First-principles data

Ca6Mg2N (Fm-3m), (111) surface, 5.9 Å film | HSEsol | electron work function 3.31 eV
V6GeSb (Pm-3), Si substituting for Sb, 1 in 4 | PBEsol+DMFT | largest long-lived d-shell local moment in the paramagnetic state 0.307 μB | largest equal-time local magnetic moment of any d shell 1.907 μB
Ti2NiAl3 (P63/mmc), (10-10) surface, 4.4 Å film | LDA | electron work function 4.09 eV
hexagonal yttria (P-3m1), N substituting for O (N_{O}) (6-fold site), 1-in-18 replacement | evGW0@r²SCAN | calculated largest energy gap near the Fermi level 2.759 eV | calculated E_gap (HOMO-LUMO) 2.183 eV; vs lab value: undoped Y2O3 (cubic, Ia-3): band gap = 5.6 eV
AlTi3O (Cmcm), (110) surface plane, thickness t = 5.8 Å | MS-B86bl | electronic DOS in a window of about ±0.2 eV centered on the Fermi energy 0.952 states/eV per atom
Au4Ti (I4/m), Hf substituting for Au (Hf_{Au}), 6.25% Hf-doped | r2SCAN | electronic DOS in a window of about ±0.4 eV centered on the Fermi energy 0.662 states/eV per atom
InBaAs (Pnma) | r2SCAN | formation energy from the elements -1.02 eV per atom
NiCo2Ta (R-3m), (0001) surface plane, thickness t = 6.2 Å | r2SCAN (remark: doubtful: it includes the strain energy of another functional's geometry) | surface formation energy 2.78 J m⁻²